Simulation summary

r²SCAN+U predicts that CeTlCs2F6 (No. 225) has a formation energy relative to the convex hull of 56 meV per atom and a calculated density of 5.00 g/cm³.